Relaxed structures from a DFT study of an O dangling bond (backed by one Si) near the interface of amorphous SiO2 on monolayer MoS2

They can include metastable forms and reference structures, such as a clean host or a free molecule. Learned potentials proposed many of the starting structures, and made any amorphous part.

A reaction's end (H8Mo16O86S32Si41), relaxed in r2SCAN+rVV10:
183
Lattice="12.6898 0 0 0 10.9897 0 0 0 22.2049" pbc="T T T"
S 2.53 2.744 1.471
S 5.703 2.742 1.477
S 8.874 2.736 1.472
S 12.049 2.739 1.465
S 0.951 5.489 1.471
S 4.115 5.487 1.48
S 7.279 5.478 1.489
S 10.464 5.485 1.471
S 2.542 8.237 1.487
S 5.7 8.232 1.48
S 8.874 8.242 1.475
S 12.048 8.232 1.47
S 0.946 10.978 1.471
S 4.115 10.981 1.473
S 7.284 10.983 1.473
S 10.459 10.976 1.466
Mo 0.946 1.823 3.025
Mo 4.116 1.825 3.027
Mo 7.29 1.823 3.032
Mo 10.462 1.82 3.024
Mo 2.531 4.571 3.035
Mo 5.697 4.567 3.041
Mo 8.88 4.565 3.03
Mo 12.05 4.574 3.022
Mo 0.947 7.32 3.028
Mo 4.116 7.315 3.041
Mo 7.296 7.318 3.031
Mo 10.46 7.318 3.025
Mo 2.532 10.068 3.035
Mo 5.7 10.071 3.033
Mo 8.871 10.063 3.028
Mo 12.047 10.063 3.025
S 4.113 0.003 4.585
S 2.528 2.736 4.587
S 5.701 2.734 4.592
S 8.882 2.734 4.588
S 12.05 2.746 4.567
S 0.939 5.488 4.588
S 4.112 5.483 4.598
S 7.294 5.483 4.59
S 10.464 5.485 4.579
S 2.527 8.237 4.594
S 5.71 8.232 4.582
S 8.877 8.233 4.588
S 12.045 8.232 4.585
S 0.939 10.985 4.587
S 7.288 10.982 4.591
S 10.455 10.972 4.569
H 4.994 8.796 6.821
O 11.075 1.39 7.127
H 11.728 6.673 7.171
O 4.669 9.499 7.393
H 10.773 0.545 7.475
O 10.953 3.97 7.703
O 10.999 6.648 7.801
H 10.243 8.373 7.781
O 0.597 2.724 7.943
O 9.718 9.189 7.854
Si 11.655 2.56 8.068
O 7.221 9.904 8.104
Si 5.663 10.1 8.512
O 5.245 0.657 8.724
Si 10.813 5.27 8.664
Si 8.432 9.104 8.83
O 3.067 2.156 8.868
Si 1.518 2.342 9.232
O 8.016 7.577 9.165
O 9.321 5.312 9.276
O 5.471 3.144 9.438
Si 4.524 1.846 9.522
O 6.603 5.424 9.49
O 11.359 2.224 9.648
O 0.906 0.926 9.811
O 11.972 5.152 9.787
Si 8.022 6.118 9.828
O 5.524 9.339 9.932
Si 5.513 4.522 10.27
O 4.032 5.155 10.266
O 8.738 9.806 10.254
O 1.288 3.483 10.384
Si 12.123 1.073 10.502
O 1.628 6.081 10.479
O 11.199 10.734 10.506
Si 0.56 4.89 10.732
O 3.678 7.672 10.724
O 4.352 1.572 11.111
Si 3.123 6.216 11.065
Si 4.51 8.969 11.115
O 9.15 1.233 11.229
Si 9.707 10.69 11.158
O 3.433 10.156 11.347
O 8.087 6.058 11.448
O 5.853 4.362 11.852
O 12.42 1.508 12.039
O 10.537 5.991 12.036
Si 3.719 0.533 12.171
O 9.144 3.671 12.279
O 0.163 5.003 12.32
O 6.983 2.137 12.416
Si 8.606 2.148 12.449
Si 9.124 5.3 12.42
O 5.406 8.756 12.458
O 0.701 10.1 12.564
O 2.339 1.151 12.745
O 3.124 5.994 12.684
O 9.734 10.104 12.678
O 12.502 7.62 12.795
Si 0.801 0.694 12.938
Si 11.864 6.14 12.943
Si 6.051 3.299 13.041
O 4.767 0.127 13.345
Si 0.656 8.79 13.505
Si 5.745 9.849 13.616
O 7.283 10.317 13.604
O 4.651 2.761 13.659
O 2.179 8.252 13.735
O 9.018 1.348 13.821
Si 8.826 10.711 13.895
O 8.847 5.656 13.963
Si 2.777 6.777 14.057
O 6.848 3.939 14.309
O 0.364 0.901 14.476
O 11.396 5.99 14.494
O 1.625 6.015 14.94
O 0.014 9.289 14.927
O 2.635 3.677 15
O 4.129 6.886 14.951
Si 4.006 2.857 15.142
Si 9.893 6.071 15.12
O 5.446 9.188 15.052
O 9.31 10.117 15.303
O 9.355 7.512 15.609
Si 0.26 10.74 15.614
O 3.633 1.42 15.776
Si 6.649 3.789 15.912
Si 1.827 4.732 15.899
Si 4.761 8.014 15.924
O 5.049 3.623 16.127
O 9.871 5.018 16.349
Si 9.221 8.918 16.387
O 1.673 10.713 16.39
O 7.369 2.434 16.464
O 0.458 4.008 16.462
O 11.812 0.214 16.625
O 7.294 5.022 16.748
O 3.583 8.674 16.823
Si 2.687 0.845 16.948
O 5.875 7.442 16.963
O 2.689 5.056 17.237
O 7.833 9.114 17.225
O 9.599 1.347 17.362
O 10.501 8.961 17.369
Si 8.745 4.991 17.517
O 1.821 2.045 17.634
Si 0.559 3.033 17.749
Si 8.277 2.158 17.785
Si 11.059 0.924 17.851
O 3.598 0.113 18.048
Si 6.593 8.433 18.055
O 11.928 2.268 18.229
Si 3.766 9.491 18.221
O 8.778 3.608 18.357
O 1.25 6.823 18.404
O 9.066 6.249 18.457
O 5.348 9.333 18.63
Si 2.188 5.529 18.712
O 7.503 1.283 18.895
Si 10.977 9.244 18.892
H 6.549 1.332 18.986
O 0.946 4.156 18.973
O 12.525 8.868 19.145
O 10.93 10.873 19.089
O 2.573 9 19.197
O 7.273 7.806 19.381
Si 1.227 8.089 19.436
Si 8.771 7.253 19.703
O 9.925 8.403 19.805
H 1.026 3.869 19.895
O 2.997 5.514 20.013
O 1.216 7.558 20.961
O 8.809 6.477 21.109
H 1.907 6.872 21.064
H 8.038 5.982 21.403

A reaction's end (H8Mo16O86S32Si41), relaxed in r2SCAN+rVV10:
183
Lattice="12.6898 0 0 0 10.9897 0 0 0 22.2049" pbc="T T T"
S 0.839 0.003 1.524
S 4.008 0.004 1.519
S 7.182 0.003 1.517
S 8.775 2.745 1.514
S 2.425 2.757 1.518
S 5.601 2.752 1.517
S 11.946 2.751 1.513
S 0.845 5.505 1.521
S 4.012 5.496 1.524
S 7.184 5.49 1.522
S 10.363 5.497 1.519
S 5.6 8.244 1.522
S 11.937 8.24 1.53
S 8.776 8.252 1.521
S 10.359 10.986 1.515
S 2.435 8.244 1.554
Mo 0.843 1.837 3.074
Mo 4.013 1.839 3.07
Mo 7.188 1.834 3.073
Mo 10.36 1.831 3.072
Mo 2.428 4.584 3.082
Mo 5.598 4.579 3.078
Mo 8.778 4.575 3.072
Mo 11.946 4.585 3.07
Mo 0.836 7.328 3.088
Mo 4.02 7.322 3.085
Mo 7.195 7.327 3.07
Mo 10.354 7.327 3.08
Mo 2.427 10.087 3.087
Mo 5.597 10.082 3.076
Mo 8.767 10.074 3.074
Mo 11.943 10.075 3.08
S 0.835 0.01 4.641
S 4.013 0.02 4.63
S 7.183 0.006 4.633
S 2.428 2.749 4.634
S 5.601 2.748 4.633
S 8.777 2.745 4.633
S 11.947 2.759 4.613
S 0.835 5.495 4.641
S 4.016 5.492 4.641
S 7.192 5.494 4.629
S 10.356 5.492 4.628
S 2.429 8.248 4.642
S 5.612 8.24 4.621
S 8.767 8.243 4.635
S 11.937 8.244 4.643
S 10.347 10.985 4.619
H 4.869 8.775 6.839
O 11.124 1.372 7.13
H 11.817 6.715 7.239
O 4.611 9.542 7.36
H 10.794 0.549 7.504
O 10.978 3.971 7.67
H 10.238 8.361 7.707
O 11.027 6.653 7.788
O 9.705 9.173 7.759
O 0.632 2.735 7.919
Si 11.69 2.569 8.049
O 7.197 9.867 8.005
Si 5.655 10.097 8.458
Si 10.832 5.268 8.638
O 5.282 0.66 8.697
Si 8.421 9.092 8.738
O 3.1 2.148 8.864
O 8.023 7.566 9.098
Si 1.547 2.337 9.212
O 9.335 5.308 9.235
O 5.511 3.138 9.437
Si 4.563 1.841 9.51
O 6.616 5.42 9.482
O 11.39 2.252 9.63
O 0.92 0.92 9.771
O 11.993 5.14 9.757
Si 8.038 6.12 9.789
O 5.535 9.307 9.862
O 8.727 9.822 10.146
Si 5.537 4.515 10.275
O 4.05 5.133 10.252
O 1.311 3.47 10.367
O 1.645 6.067 10.441
O 11.189 10.752 10.415
Si 12.137 1.073 10.462
Si 0.579 4.878 10.706
O 3.693 7.652 10.693
Si 3.136 6.198 11.04
O 9.111 1.236 11.137
O 4.411 1.556 11.098
Si 4.531 8.952 11.058
Si 9.693 10.703 11.057
O 3.465 10.148 11.291
O 8.117 6.085 11.408
O 5.869 4.369 11.864
O 12.428 1.477 12.006
O 10.562 5.985 11.995
Si 3.746 0.514 12.134
O 9.14 3.67 12.183
O 0.18 4.993 12.291
O 6.976 2.141 12.407
Si 8.601 2.151 12.375
Si 9.146 5.294 12.363
O 5.445 8.749 12.386
O 0.74 10.083 12.508
O 9.735 10.101 12.569
O 2.362 1.153 12.661
O 3.125 5.966 12.655
O 12.535 7.613 12.748
Si 0.836 0.675 12.887
Si 11.887 6.14 12.907
Si 6.056 3.302 13.057
O 4.768 0.096 13.326
Si 0.696 8.779 13.46
O 7.301 10.342 13.519
Si 5.778 9.832 13.553
O 9.06 1.349 13.729
O 4.652 2.79 13.697
O 2.217 8.236 13.689
Si 8.85 10.716 13.797
O 8.868 5.604 13.915
Si 2.779 6.748 14.03
O 6.874 3.909 14.329
O 0.449 0.884 14.432
O 11.407 6.01 14.453
O 1.594 6.024 14.898
O 4.139 6.845 14.919
O 0.058 9.284 14.88
O 5.538 9.117 14.972
Si 9.9 6.055 15.07
Si 4.054 2.856 15.209
O 2.811 3.853 15.213
O 9.342 10.104 15.191
O 9.316 7.489 15.533
Si 0.27 10.739 15.575
O 3.556 1.407 15.718
Si 6.762 3.68 15.931
Si 4.814 7.976 15.855
Si 1.796 4.832 15.985
O 5.187 3.43 16.229
O 9.917 5.01 16.302
Si 9.237 8.917 16.277
O 7.597 2.361 16.401
O 11.745 0.229 16.482
O 0.5 3.956 16.458
O 1.623 10.715 16.453
O 3.658 8.701 16.728
O 7.359 4.924 16.79
O 5.921 7.405 16.912
Si 2.668 0.852 16.95
O 7.854 9.147 17.116
O 10.52 8.934 17.243
O 2.438 5.452 17.345
Si 8.837 4.925 17.506
O 9.597 1.124 17.59
O 1.884 2.064 17.673
Si 11.156 0.842 17.848
Si 8.355 2.113 17.827
Si 0.604 3.06 17.836
O 3.64 0.102 17.997
Si 6.664 8.416 17.967
Si 3.849 9.489 18.135
O 11.967 2.21 18.184
O 8.946 3.544 18.337
O 9.146 6.173 18.457
O 5.438 9.344 18.544
O 12.664 8.519 18.709
Si 11.149 9.1 18.72
H 6.773 0.815 18.779
Si 2.103 5.261 18.939
O 7.336 1.572 18.957
O 0.963 4.09 19.034
O 11.26 10.704 19.019
O 2.715 8.907 19.126
O 7.397 7.826 19.283
H 3.937 4.11 19.511
O 1.538 6.617 19.577
Si 8.88 7.24 19.646
Si 1.31 8.214 19.594
O 10.099 8.322 19.698
O 3.441 4.89 19.768
O 8.854 6.555 21.101
O 0.928 8.772 21.057
H 8.078 6.058 21.377
H 1.598 8.719 21.75

A reaction's end (H8Mo16O86S32Si41), relaxed in r2SCAN+rVV10:
183
Lattice="12.6898 0 0 0 10.9897 0 0 0 22.2049" pbc="T T T"
S 0.925 0.018 1.465
S 4.094 0.023 1.465
S 7.264 0.024 1.465
S 10.441 0.017 1.459
S 2.51 2.775 1.465
S 5.683 2.771 1.47
S 8.856 2.766 1.465
S 12.03 2.768 1.459
S 0.931 5.519 1.467
S 4.094 5.516 1.473
S 7.261 5.507 1.481
S 10.446 5.513 1.466
S 2.521 8.266 1.483
S 5.68 8.262 1.472
S 8.856 8.271 1.466
S 12.029 8.261 1.464
Mo 10.443 1.85 3.019
Mo 0.926 1.853 3.019
Mo 4.096 1.856 3.021
Mo 7.27 1.853 3.025
Mo 2.511 4.6 3.03
Mo 5.677 4.598 3.033
Mo 8.861 4.594 3.024
Mo 12.031 4.602 3.017
Mo 0.927 7.349 3.025
Mo 4.096 7.343 3.034
Mo 7.277 7.347 3.022
Mo 10.441 7.347 3.019
Mo 2.512 10.099 3.028
Mo 5.68 10.101 3.024
Mo 8.851 10.093 3.019
Mo 12.027 10.093 3.02
S 0.919 0.025 4.581
S 4.094 0.033 4.577
S 7.268 0.022 4.582
S 10.433 0.011 4.562
S 2.509 2.765 4.582
S 5.682 2.764 4.585
S 8.862 2.763 4.582
S 12.031 2.775 4.563
S 0.919 5.517 4.584
S 4.094 5.512 4.592
S 7.274 5.513 4.581
S 10.444 5.515 4.574
S 2.509 8.267 4.588
S 5.692 8.261 4.571
S 8.857 8.263 4.58
S 12.025 8.261 4.58
H 5.012 8.851 6.742
O 11.126 1.374 7.111
H 11.688 6.63 7.128
O 4.68 9.515 7.356
H 10.785 0.541 7.455
O 10.964 3.956 7.703
O 11.01 6.631 7.813
H 10.26 8.363 7.782
O 0.619 2.729 7.948
O 9.73 9.176 7.852
Si 11.678 2.55 8.059
O 7.232 9.893 8.093
Si 5.671 10.091 8.486
O 5.263 0.647 8.73
Si 10.816 5.252 8.668
Si 8.44 9.091 8.82
O 3.086 2.153 8.886
Si 1.533 2.332 9.237
O 8.022 7.563 9.157
O 9.322 5.292 9.279
Si 4.543 1.831 9.533
O 5.495 3.127 9.466
O 6.6 5.417 9.507
O 11.371 2.204 9.635
O 0.921 0.909 9.799
O 11.965 5.126 9.803
Si 8.026 6.108 9.825
O 5.512 9.303 9.89
O 8.741 9.792 10.248
Si 5.523 4.507 10.294
O 4.033 5.121 10.293
O 1.29 3.461 10.4
Si 12.135 1.051 10.485
O 1.624 6.056 10.492
O 11.208 10.713 10.487
Si 0.555 4.865 10.744
O 3.674 7.643 10.72
O 4.373 1.545 11.122
Si 3.12 6.192 11.071
Si 4.514 8.943 11.085
Si 9.719 10.674 11.145
O 9.162 1.218 11.219
O 3.44 10.13 11.329
O 8.094 6.052 11.446
O 5.864 4.354 11.881
O 12.429 1.482 12.024
O 10.54 5.989 12.042
Si 3.726 0.499 12.164
O 9.155 3.659 12.267
O 0.16 4.981 12.335
O 7.001 2.127 12.422
Si 8.626 2.135 12.44
Si 9.129 5.289 12.413
O 5.426 8.734 12.418
O 0.713 10.076 12.561
O 2.35 1.127 12.735
O 3.122 5.98 12.695
O 9.756 10.091 12.666
O 12.514 7.596 12.819
Si 0.809 0.672 12.928
Si 11.862 6.123 12.956
Si 6.07 3.28 13.057
O 4.765 0.085 13.344
Si 0.66 8.778 13.519
Si 5.768 9.819 13.581
O 7.296 10.315 13.554
O 4.672 2.725 13.673
O 9.037 1.335 13.812
O 2.185 8.239 13.759
Si 8.838 10.696 13.876
O 8.838 5.627 13.958
Si 2.781 6.766 14.064
O 6.84 3.9 14.353
O 0.376 0.894 14.462
O 11.385 5.962 14.503
O 1.625 5.996 14.947
O 0.013 9.29 14.931
O 2.638 3.646 14.984
O 4.126 6.847 14.973
O 5.507 9.125 15.008
Si 4.004 2.812 15.137
Si 9.876 6.046 15.121
O 9.292 10.097 15.288
O 9.337 7.492 15.595
Si 0.251 10.748 15.614
O 3.655 1.39 15.793
Si 1.773 4.675 15.845
Si 4.782 8.003 15.908
Si 6.631 3.774 15.954
O 4.998 3.662 16.145
O 9.836 4.994 16.349
Si 9.209 8.9 16.374
O 1.659 10.714 16.398
O 7.311 2.416 16.537
O 0.469 4.007 16.496
O 11.782 0.225 16.593
O 7.265 5.012 16.78
O 3.605 8.705 16.766
Si 2.674 0.84 16.967
O 5.865 7.415 16.971
H 3.701 4.814 17.158
O 2.747 5.027 17.221
O 7.82 9.093 17.21
O 10.493 8.945 17.343
O 9.601 1.36 17.386
Si 8.731 4.985 17.536
O 1.845 2.068 17.604
Si 8.275 2.147 17.832
Si 11.08 0.941 17.851
Si 0.603 3.081 17.871
O 3.58 0.095 18.063
Si 6.589 8.417 18.058
O 11.955 2.263 18.232
Si 3.763 9.473 18.197
O 8.753 3.61 18.385
O 9.061 6.253 18.452
O 1.24 6.695 18.451
O 5.341 9.317 18.618
Si 2.089 5.373 18.913
Si 10.992 9.227 18.859
O 7.539 1.253 18.951
O 1.035 4.117 19.021
H 6.607 1.365 19.148
O 12.534 8.803 19.073
O 2.57 8.931 19.137
O 10.965 10.852 19.063
O 7.277 7.807 19.385
Si 1.229 8.024 19.398
Si 8.779 7.258 19.703
O 9.936 8.404 19.786
O 3.231 5.552 19.912
O 1.203 7.592 20.956
O 8.818 6.483 21.108
H 1.952 7.012 21.171
H 8.038 6.012 21.419

A reaction's end (H8Mo16O86S32Si41), relaxed in r2SCAN+rVV10:
183
Lattice="12.6898 0 0 0 10.9897 0 0 0 22.2049" pbc="T T T"
S 0.821 0.004 1.51
S 3.992 0.006 1.504
S 7.167 0.004 1.503
S 8.759 2.746 1.502
S 2.408 2.757 1.502
S 5.586 2.751 1.502
S 11.928 2.752 1.499
S 0.826 5.506 1.507
S 3.995 5.496 1.507
S 7.17 5.491 1.508
S 10.346 5.498 1.506
S 2.419 8.247 1.539
S 5.585 8.247 1.506
S 11.919 8.242 1.516
S 8.76 8.254 1.508
S 10.342 10.987 1.502
Mo 0.826 1.838 3.059
Mo 3.998 1.84 3.055
Mo 7.172 1.835 3.06
Mo 10.343 1.832 3.059
Mo 2.409 4.584 3.067
Mo 5.583 4.578 3.062
Mo 8.761 4.576 3.059
Mo 11.929 4.586 3.057
Mo 0.82 7.33 3.073
Mo 4.004 7.325 3.068
Mo 7.178 7.328 3.056
Mo 10.337 7.328 3.067
Mo 2.41 10.089 3.072
Mo 5.58 10.084 3.062
Mo 8.751 10.075 3.062
Mo 11.926 10.076 3.067
S 0.819 0.012 4.627
S 3.996 0.021 4.616
S 7.166 0.007 4.621
S 5.584 2.749 4.618
S 8.761 2.746 4.62
S 2.412 2.75 4.618
S 11.931 2.761 4.6
S 0.819 5.496 4.626
S 4 5.493 4.622
S 7.174 5.494 4.614
S 10.34 5.492 4.616
S 2.414 8.25 4.626
S 5.595 8.241 4.607
S 8.75 8.243 4.622
S 11.921 8.245 4.629
S 10.33 10.986 4.607
H 4.842 8.772 6.859
O 11.147 1.366 7.121
H 11.835 6.721 7.268
O 4.612 9.571 7.345
H 10.79 0.553 7.497
O 10.979 3.966 7.67
H 10.235 8.357 7.706
O 11.03 6.648 7.791
O 9.701 9.169 7.753
O 0.639 2.738 7.92
Si 11.697 2.566 8.047
O 7.196 9.866 8.008
Si 5.654 10.099 8.46
Si 10.833 5.262 8.641
O 5.29 0.661 8.716
Si 8.421 9.091 8.74
O 3.105 2.146 8.866
O 8.027 7.565 9.101
Si 1.551 2.334 9.213
O 9.335 5.305 9.235
O 5.511 3.144 9.444
Si 4.566 1.846 9.521
O 6.619 5.422 9.489
O 11.392 2.244 9.626
O 0.923 0.916 9.766
O 11.995 5.131 9.757
Si 8.042 6.12 9.794
O 5.522 9.285 9.848
O 8.73 9.825 10.144
Si 5.54 4.519 10.287
O 4.055 5.142 10.261
O 1.313 3.464 10.37
O 1.646 6.061 10.438
O 11.191 10.747 10.416
Si 12.14 1.067 10.461
Si 0.581 4.872 10.708
O 3.676 7.658 10.716
O 9.117 1.238 11.138
O 4.409 1.57 11.109
Si 3.131 6.197 11.051
Si 4.528 8.954 11.06
Si 9.695 10.703 11.059
O 3.473 10.16 11.288
O 8.124 6.086 11.412
O 5.873 4.372 11.874
O 12.432 1.473 12.003
O 10.568 5.987 11.994
Si 3.748 0.522 12.142
O 9.147 3.672 12.184
O 0.183 4.99 12.293
O 6.981 2.143 12.405
Si 8.605 2.154 12.376
Si 9.153 5.296 12.368
O 5.454 8.759 12.382
O 0.75 10.081 12.512
O 9.734 10.101 12.57
O 2.362 1.155 12.67
O 3.112 5.955 12.663
O 12.546 7.612 12.743
Si 0.837 0.674 12.891
Si 11.894 6.142 12.905
Si 6.064 3.303 13.066
O 4.77 0.099 13.332
Si 0.702 8.777 13.464
O 7.303 10.347 13.527
Si 5.781 9.835 13.556
O 9.065 1.352 13.73
O 4.661 2.795 13.709
O 2.222 8.231 13.698
Si 8.854 10.719 13.8
O 8.88 5.607 13.92
Si 2.781 6.742 14.041
O 6.895 3.901 14.333
O 0.44 0.883 14.433
O 11.418 6.017 14.452
O 1.606 6.026 14.925
O 4.153 6.836 14.911
O 0.059 9.282 14.88
O 5.538 9.115 14.971
Si 9.914 6.059 15.074
Si 4.07 2.864 15.226
O 2.819 3.852 15.232
O 9.35 10.109 15.193
O 9.329 7.493 15.537
Si 0.285 10.736 15.578
O 3.585 1.413 15.74
Si 6.777 3.684 15.938
Si 4.823 7.966 15.852
Si 1.815 4.834 16.013
O 5.203 3.45 16.232
O 9.943 5.014 16.304
Si 9.239 8.921 16.279
O 7.597 2.357 16.415
O 1.658 10.702 16.423
O 11.782 0.225 16.511
O 0.517 3.964 16.492
O 3.662 8.679 16.728
O 7.389 4.927 16.788
O 5.935 7.397 16.904
Si 2.684 0.842 16.955
O 7.852 9.148 17.111
O 10.514 8.946 17.252
O 2.463 5.455 17.371
Si 8.863 4.921 17.508
O 9.618 1.129 17.579
O 1.873 2.033 17.676
Si 8.371 2.108 17.831
Si 11.171 0.847 17.863
Si 0.62 3.053 17.86
O 3.642 0.078 18.005
Si 6.67 8.408 17.965
Si 3.85 9.465 18.136
O 11.974 2.217 18.21
O 8.973 3.538 18.335
O 9.172 6.166 18.464
O 5.436 9.317 18.551
H 6.67 0.937 18.744
O 12.662 8.525 18.701
Si 11.147 9.107 18.727
O 7.379 1.544 18.972
Si 2.115 5.261 18.955
O 11.26 10.709 19.037
O 0.991 4.076 19.062
O 2.716 8.875 19.125
O 7.409 7.815 19.275
O 1.498 6.604 19.593
Si 8.892 7.235 19.645
Si 1.299 8.207 19.591
O 3.502 4.86 19.684
O 10.106 8.322 19.708
H 3.531 4.848 20.644
O 0.919 8.784 21.05
O 8.858 6.552 21.103
H 8.098 6.014 21.345
H 1.6 8.758 21.733

A reaction's end (H8Mo16O86S32Si41), relaxed in r2SCAN+rVV10:
183
Lattice="12.6898 0 0 0 10.9897 0 0 0 22.2049" pbc="T T T"
S 0.871 0 1.438
S 5.64 2.747 1.431
S 8.809 2.741 1.437
S 11.977 2.746 1.43
S 2.46 2.753 1.425
S 0.879 5.497 1.432
S 4.05 5.49 1.435
S 7.219 5.485 1.449
S 10.395 5.491 1.442
S 2.473 8.227 1.449
S 5.637 8.236 1.44
S 8.809 8.248 1.447
S 11.967 8.231 1.445
S 4.047 10.987 1.425
S 7.22 10.987 1.436
S 10.389 10.982 1.435
Mo 0.879 1.834 2.986
Mo 4.047 1.834 2.978
Mo 7.222 1.828 2.994
Mo 10.395 1.825 2.993
Mo 2.465 4.577 2.991
Mo 5.631 4.572 2.996
Mo 8.812 4.569 2.997
Mo 11.981 4.578 2.988
Mo 0.874 7.323 2.996
Mo 4.052 7.315 2.999
Mo 7.228 7.323 2.995
Mo 10.388 7.321 3.001
Mo 2.464 10.074 2.989
Mo 5.632 10.076 2.99
Mo 8.802 10.069 2.998
Mo 11.976 10.068 2.993
S 0.875 0.002 4.547
S 4.042 0.014 4.534
S 2.464 2.744 4.544
S 5.63 2.74 4.548
S 11.986 2.752 4.534
S 5.64 8.238 4.541
S 10.387 10.979 4.541
S 7.214 -0.001 4.554
S 8.811 2.738 4.555
S 0.875 5.49 4.55
S 4.047 5.485 4.555
S 7.223 5.487 4.552
S 10.395 5.485 4.552
S 2.463 8.243 4.55
S 8.803 8.238 4.56
S 11.977 8.238 4.557
H 4.895 8.916 6.719
O 11.137 1.377 7.099
H 11.778 6.694 7.234
O 4.641 9.673 7.258
H 10.771 0.561 7.457
O 10.961 3.964 7.676
H 10.222 8.37 7.735
O 11.001 6.642 7.801
O 9.689 9.182 7.788
O 0.623 2.734 7.934
Si 11.68 2.563 8.046
O 7.19 9.89 8.046
Si 5.634 10.113 8.45
Si 10.806 5.256 8.65
O 5.284 0.66 8.8
Si 8.405 9.094 8.768
O 3.086 2.136 8.901
O 8.008 7.563 9.104
Si 1.528 2.325 9.23
O 9.308 5.3 9.25
O 5.479 3.165 9.479
O 6.592 5.429 9.522
Si 4.546 1.859 9.569
O 11.364 2.229 9.621
O 0.896 0.905 9.775
O 11.962 5.119 9.773
Si 8.02 6.124 9.808
O 5.424 9.205 9.769
O 8.704 9.8 10.19
Si 5.516 4.535 10.33
O 4.038 5.173 10.312
O 1.281 3.451 10.389
O 11.16 10.743 10.43
Si 12.113 1.059 10.465
O 1.613 6.047 10.459
Si 0.547 4.859 10.723
O 3.59 7.679 10.812
Si 4.491 8.965 11.047
Si 3.083 6.198 11.102
Si 9.67 10.699 11.086
O 9.075 1.229 11.16
O 4.389 1.62 11.165
O 3.475 10.203 11.275
O 8.106 6.1 11.427
O 5.85 4.38 11.919
O 12.406 1.464 12.009
O 10.546 5.992 12.008
Si 3.731 0.542 12.167
O 9.113 3.673 12.182
O 0.152 4.979 12.309
O 5.47 8.807 12.335
O 6.947 2.146 12.445
Si 8.572 2.157 12.394
Si 9.131 5.297 12.375
O 0.738 10.076 12.534
O 9.734 10.112 12.602
O 2.337 1.159 12.69
O 3.041 5.93 12.711
O 12.532 7.609 12.767
Si 0.813 0.672 12.901
Si 11.872 6.14 12.918
Si 6.033 3.308 13.111
O 4.746 0.104 13.36
Si 0.682 8.777 13.493
Si 5.78 9.849 13.541
O 7.295 10.378 13.526
O 9.054 1.368 13.749
O 2.197 8.227 13.743
O 4.624 2.832 13.776
Si 8.843 10.735 13.822
O 8.86 5.594 13.93
Si 2.748 6.734 14.087
O 0.418 0.891 14.443
O 6.885 3.884 14.377
O 11.399 6.014 14.464
O 4.142 6.827 14.921
O 5.561 9.085 14.935
O 0.031 9.296 14.903
O 1.587 6.042 15.009
Si 9.894 6.054 15.079
O 9.322 10.117 15.218
Si 4.066 2.874 15.31
O 2.89 3.945 15.426
O 9.308 7.49 15.532
Si 0.235 10.757 15.591
O 3.502 1.43 15.763
Si 4.831 7.965 15.836
Si 6.808 3.639 15.978
Si 1.802 4.892 16.139
O 5.254 3.337 16.314
O 9.932 5.009 16.309
Si 9.22 8.912 16.286
O 11.705 0.259 16.491
O 7.677 2.343 16.451
O 1.576 10.732 16.492
O 0.523 3.964 16.559
O 3.668 8.717 16.683
O 7.385 4.899 16.828
O 5.926 7.398 16.902
Si 2.635 0.856 17
O 7.847 9.128 17.134
O 10.515 8.922 17.244
Si 8.869 4.911 17.525
O 2.342 5.578 17.52
O 9.607 1.061 17.767
O 1.872 2.05 17.765
Si 11.184 0.814 17.91
Si 8.39 2.095 17.9
Si 0.605 3.059 17.931
O 3.605 0.07 18.026
Si 6.655 8.399 17.98
Si 3.851 9.464 18.107
O 11.974 2.188 18.259
O 9.008 3.537 18.362
O 9.175 6.173 18.459
O 5.406 9.286 18.566
O 12.632 8.337 18.701
Si 11.145 9.04 18.717
O 7.376 1.463 18.983
O 11.387 10.625 19.026
H 6.475 1.787 19.052
O 0.95 4.087 19.134
Si 2.226 5.127 19.1
O 2.691 8.832 19.067
O 7.389 7.798 19.289
Si 1.274 8.3 19.607
Si 8.869 7.22 19.651
O 10.09 8.307 19.713
O 1.51 6.637 19.926
O 3.429 4.941 20.023
H 2.049 6.506 20.737
O 0.904 9.001 21.004
O 8.843 6.517 21.096
H 8.046 6.051 21.373
H 1.548 9.537 21.477
